Simulation summary

PBEsol predicts that SnSi7 (tin silicide) [P-4m2] has a calculated band gap of 0.17 eV.